DFT results

At the HSE06 level, an Ir interstitial defect in beta-Si3N4 (net spin 2 μB at charge +1 and 1 μB at charge 0) (remark: such energies were too low in their lab check) shows a vertical emission energy if radiative (electron capture at charge +1) of 1.54 eV, a vertical photoionization energy (electron release from charge 0) of 4.21 eV, a vertical emission energy if radiative (hole capture at charge 0) of 1.55 eV and a vertical photoionization energy (hole release from charge +1) of 4.23 eV.
At the r2SCAN level, a Mo interstitial defect in monoclinic HfO2 (net spin 2 μB at charge +2 and 1 μB at charge +1, in a metastable form at charge +1) (remark: such energies were too low in their lab check) shows a vertical emission energy if radiative (electron capture at charge +2) of 0.99 eV and a vertical photoionization energy (electron release from charge +1) of 2.67 eV.
According to HSE06, a Zn-on-Si substitution in α-quartz SiO2 (net spin 1 μB at charge -1 and 0 μB at charge -2) (remark: such energies were too low in their lab check) has a vertical emission energy if radiative (electron capture at charge -1) of 3.74 eV, a vertical photoionization energy (electron release from charge -2) of 5.42 eV, a vertical emission energy if radiative (hole capture at charge -2) of 2.40 eV and a vertical photoionization energy (hole release from charge -1) of 4.08 eV.